DFT results

Compound	Space group	Case	Theory	Result	observed
NiAs-type MoN	P63/mmc	-2% uniaxial strain along [1-100]	DFT (LDA)	a 2.782 angstrom; c-axis length 5.638 angstrom; crystallographic density Dx 9.543 g cm⁻³; mean NN distance 2.142 angstrom; minimum first-shell distance around N 2.142 angstrom; d_max from N to its first coordination shell 2.146 angstrom	unstrained MoN (hexagonal): density 9.2 g/cm³ (298 K)
Sr3AlAs3	Cmce	-3% uniaxial strain along [100]	PET-OMAD-S (machine-learned potential)	E_strained − E_unstrained 5.966 meV per atom; uniaxial normal stress (compression negative) -2.359 GPa	-
InFe3	Pm-3m, no. 221	-	DFT-PBE	crystallographic density Dx 8.473 g cm⁻³; mean NN distance 2.695 angstrom; a 3.811 angstrom; average distance from the Fe site to its 12 nearest neighbors 2.695 angstrom	-
B2 FeRh	Pm-3m	-	WC	magnetic moment per atom 2.09 μB per atom	saturation moment per atom 1.85 μB (CsCl-type, polycrystal, 52.0 at.% Rh; high-temperature ferromagnetic phase, extrapolated to 0 K, magnetization)
SnZrHfSe6	-	2D sheet	DFT (LDA)	calculated electronic band gap 0.36 eV	-
Cd4S3Se	P3m1	-	DFT-PBE	E_form -0.65 eV per atom	-
Ge5S2Se3	Immm	at 0.5 GPa	DFT-PBEsol	d_max from S to its first coordination shell 2.731 angstrom; dilatation ΔV/V -0.699 %	-
TiPbO3	I4/mcm, no. 140	-	BLYP	calculated minimum direct energy gap 1.694 eV	-
Sn2CdSSe2	P3m1, no. 156	-	DFT (LDA)	atomic volume 23.3 Å³ per atom	-
In4NPAs2	R3m, no. 160	-	DFT-PBE	a 4.136 angstrom; c-axis length 40.89 angstrom; crystallographic density Dx 5.380 g cm⁻³; mean NN distance 2.467 angstrom; minimum first-shell distance around N 2.180 angstrom; d_max from N to its first coordination shell 2.446 angstrom	-
ScKO2	R-3m, no. 166	-	PET-MAD-S 1.6 (machine-learned potential)	softest optical mode frequency at q = 0 (negative if unstable) 122.0 cm-1	-
GeHf2O6	C2	-	DFT-PBE	electron band mass 0.62 m0	-
ReSSe	R3m, no. 160	-	PBE+D3(BJ)	atomic volume 17.9 Å³ per atom	-
Te2Se7	P1, no. 1	-	HSE06@PBE	calculated minimum direct energy gap 0.693 eV	-
BCT-ZnO	-	-	PBE+D3(BJ)	shear modulus (VRH average) 31.26 GPa; VRH Young's modulus 86.53 GPa; relative energy vs. the sphalerite-type polymorph 27.22 meV per atom	ZnO (P63mc): Young's modulus 125 GPa (ceramic, approximate, extrapolated to zero porosity, ultrasonic velocity); ZnO (wurtzite, P63mc): shear modulus 45.55 GPa (single crystal, 293 K, Hill average from single-crystal constants, ultrasonic pulse)
Ag3Mn2La	P6/mmm, no. 191	-	MACE-MPA-0 (machine-learned potential)	atomic volume 20.8 Å³ per atom	-